First-principles data

When an O atom (bonded to 3 Ga; 3.09 Å from the defect) at an O vacancy (charge 0; the missing O was bonded to 3 Ga; nearest metals Ga at 1.5 Å, Ga at 1.7 Å, Ga at 2.9 Å, Ga at 3.0 Å and Zn at 3.5 Å) in amorphous Ga-Zn oxide (Ga:Zn = 5:1) is calculated with r²SCAN (remark: not checked against measurements; a learned potential made the glass; with the core hole its sign may differ), the ΔE$_{B}$(O 1s, initial state) with respect to the pristine-film O average is 0.05 eV and the initial-state O 1s core-level shift (CLS) from the same atom's binding energy in the pristine structure is -0.06 eV.

When an O atom (bonded to 3 In; 3.08 Å from the defect) at interstitial H (charge -1; as a hydroxyl; nearest metals Ga at 2.5 Å, In at 2.6 Å, In at 2.6 Å, Ga at 2.6 Å and In at 3.1 Å) in amorphous multicomponent oxide with In, Ga and Zn cations in a mole ratio of 3:1:1 is calculated with r²SCAN (remark: not checked against measurements; a learned potential made the glass; metals trap two of the electrons, and in HSE06 such forms are almost never as stable as charge +1; without the cell's charged background, about 0.2 eV higher per unit of positive charge; with the core hole its sign may differ), the ΔE$_{B}$(O 1s, initial state) with respect to the pristine-film O average is -0.15 eV and the initial-state O 1s core-level shift (CLS) from the same atom's binding energy in the pristine structure is -0.01 eV.

When an O atom (bonded to 1 In, 1 Ga and 1 Zn; 3.22 Å from the defect) at an O vacancy holding one H (charge +1; as H on metal; the missing O was bonded to 1 In, 1 Ga and 1 Zn; nearest metals Ga at 1.9 Å, In at 2.1 Å, Zn at 2.2 Å, Ga at 3.5 Å and Zn at 3.6 Å) in amorphous multicomponent oxide with In, Ga and Zn cations in a mole ratio of 1:4:1 is calculated with r²SCAN (remark: not checked against measurements; a learned potential made the glass; without the cell's charged background, about 0.2 eV higher per unit of positive charge; with the core hole its sign may differ), the ΔE$_{B}$(O 1s, initial state) with respect to the pristine-film O average is -0.28 eV and the initial-state O 1s core-level shift (CLS) from the same atom's binding energy in the pristine structure is 0.22 eV.

We ran r²SCAN on an O atom (bonded to 4 In; 2.85 Å from the defect) at an O vacancy holding one H (charge +1; as H on metal; the missing O was bonded to 3 In and 1 Ga; nearest metals In at 2.0 Å, In at 2.4 Å, Ga at 2.5 Å, In at 2.6 Å and In at 2.8 Å) in indium gallium oxide (amorphous, 3 In per 1 Ga) (remark: not checked against measurements; a learned potential made the glass; includes a lasting rearrangement of the glass; without the cell's charged background, about 0.2 eV higher per unit of positive charge; with the core hole its sign may differ) and found that its ΔE$_{B}$(O 1s, initial state) with respect to the pristine-film O average is -0.08 eV and its initial-state O 1s core-level shift (CLS) from the same atom's binding energy in the pristine structure is 0.24 eV.